| compound | symmetry | system | expt. | method | remark | result |
|---|---|---|---|---|---|---|
| D022 NbAl3 | I4/mmm | at 1.5 GPa | - | r2SCAN | - | mean atomic volume 15.6 Å³/atom |
| Ti3TaNb2C6 (titanium tantalum niobium carbide) | P2/m, monoclinic | +4.5% shear strain between [100] and [001] | - | r2SCAN | - | nearest-neighbor distance averaged over all atoms 2.172 Å; shortest Ti nearest-neighbour distance 2.160 Å; maximum first-shell bond length around titanium 2.261 Å |
| bcc Cs | - | -1.5% biaxial strain in the (111) plane | - | PBEsol | - | D(E) averaged from about 0.2 eV below to about 0.2 eV above E_F 1.265 states/eV per atom; Fermi velocity averaged over the Fermi surface 5.328 10⁵ m/s; strain energy 0.398 meV atom⁻¹; mean in-plane normal stress in the tension-positive convention -0.050 GPa |
| Na1 O1 Se1 V1 | Pmm2, orthorhombic | - | - | PBEsol | - | calculated band gap E_g 0.00 eV |
| InF3 (indium fluoride) | R-3c, rhombohedral | at 8 GPa | InF3 (R-3c) at ambient pressure: band gap 8.2 eV | PBE0@PBE | - | calculated band gap E_g 7.31 eV |
| Ga1 In1 S1 Se1 | P-6m2, hexagonal | - | - | r2SCAN+D4 | - | calculated direct gap E_g,dir 1.164 eV |
| TaTiRu3Co3 intermetallic | P4mm, tetragonal | -2% biaxial strain in the (001) plane | - | PET-OMat-S (machine-learned potential) | - | mean atomic volume 13.0 Å³/atom |
| C1 Ge3 Si3 Sn1 | Pmm2, orthorhombic | -3.6% biaxial strain in the (001) plane, other dimensions held | - | rSCAN | - | calculated band gap E_g 0.00 eV |
| Zr2InC MAX phase | P63/mmc | +1.5% biaxial strain in the (0001) plane | - | r2SCAN | - | mean atomic volume 18.8 Å³/atom |
| NiZnSn2 | P-3m1 | -2% biaxial strain in the (0001) plane | - | PBE | - | mean atomic volume 19.2 Å³/atom |
| CoPdNi intermetallic | P3m1, trigonal | - | - | PBEsol | - | magnetic moment per atom 0.90 Bohr magnetons per atom |
| Y8O8STe3 | P4/mmm | - | - | MACE-MPA-0 (machine-learned potential) | - | lowest optical phonon frequency at Γ (imaginary shown as negative) -47.90 cm^-1 |
| Co3 Ge1 Ru1 Si3 | R3, rhombohedral | -0.8% uniaxial strain along [11-20] | - | PBE | - | lattice parameter c 8.042 Å; density 7.586 g cm⁻³; nearest-neighbor distance averaged over all atoms 2.346 Å; shortest Ru nearest-neighbour distance 2.408 Å; maximum first-shell bond length around ruthenium 2.860 Å; mean ε_trans 0.235 % |
| KYS2 (potassium yttrium sulfide) | R-3m, rhombohedral | - | - | LDA | - | calculated direct gap E_g,dir 2.861 eV |
| Sc3SnN (scandium tin nitride) | Pm-3m, cubic | - | - | PBEsol | - | formation energy from the elements -1.31 eV atom⁻¹ |
| Cs1 Li1 O1 S1 | P3m1, trigonal | - | - | SevenNet-0 (machine-learned potential) | - | mean atomic volume 26.7 Å³/atom |
| IrCoAl2 | P4/mmm | - | - | LDA | - | D(E) averaged from about 0.2 eV below to about 0.2 eV above E_F 0.369 states/eV per atom; Fermi velocity averaged over the Fermi surface 3.388 10⁵ m/s; highest spin moment of any atom 0.000 Bohr magnetons |
| YP (yttrium phosphide) | Fm-3m, cubic | - | - | WC | - | D(E) averaged from about 0.2 eV below to about 0.2 eV above E_F 0.113 states/eV per atom |
| Al1 B3 N6 Sc2 | P-6, hexagonal | - | - | PBE+D3(BJ) | - | density 2.703 g cm⁻³; nearest-neighbor distance averaged over all atoms 1.592 Å; a 5.071 Å; lattice parameter c 6.437 Å; average distance from the Sc site to its 3 nearest neighbors 2.048 Å |
| Hf3SnO8 (hafnium tin oxide) | I-42m, tetragonal | - | - | PBE | - | hole effective mass (harmonic mean over directions) 1.538 m₀ |
| HfTa2NbC4 (hafnium tantalum niobium carbide) | Pmm2, orthorhombic | - | - | r2SCAN | - | formation energy from the elements -0.85 eV atom⁻¹ |
| alpha-GeTe | - | - | optical gap 0.5 eV | r2SCAN | - | calculated band gap E_g 0.38 eV |
| Co | I4/mmm, tetragonal | - | Co (hcp, P63/mmc): saturation moment per atom 1.715 μB (0 K) | r2SCAN | - | magnetic moment per atom 1.82 Bohr magnetons per atom |
| As1 B1 | - | nanosheet | - | WC | - | calculated direct gap E_g,dir 0.779 eV |
| ZnS (zinc sulfide) | P3m1, trigonal | -3.6% uniaxial strain along [0001] | unstrained ZnS (phase not stated): hole mass 0.58 m_e (300 K, zincblende and wurtzite not distinguished) | PBEsol | - | hole effective mass (harmonic mean over directions) 0.383 m₀; strain energy 9.978 meV atom⁻¹; axial stress under uniaxial loading (tensile positive) -4.410 GPa |
| Y3MnRh5 intermetallic | R-3, rhombohedral | - | - | PBE | - | mean atomic volume 18.1 Å³/atom |
| Ti3WIrCu5 intermetallic | Amm2, orthorhombic | at 2 GPa | - | LDA | - | calculated band gap E_g 0.00 eV |
| Tl5Cl4I | P4/mmm | - | - | PET-OMAD-S (machine-learned potential) | - | mean atomic volume 32.1 Å³/atom |
| Hg2SO4 | P2/c | -1% biaxial strain in the (001) plane | - | PBE0@PBE | - | calculated band gap E_g 3.91 eV |
| LiLa2FeO6 | R-3 | +2.4% biaxial strain in the (0001) plane | - | PBEsol | - | magnetic moment per atom 0.30 Bohr magnetons per atom |
| Li2PdH4 (lithium palladium hydride) | I4/mmm, tetragonal | - | - | PET-OMat-S (machine-learned potential) | without LO-TO splitting | highest-frequency Γ mode without LO–TO splitting 1854 cm^-1 |
| fluorite CdF2 | Fm-3m | - | static permittivity 8.33 (300 K, 100 kHz to 10 MHz) | PBE | - | static dielectric constant ε_0 9.1 |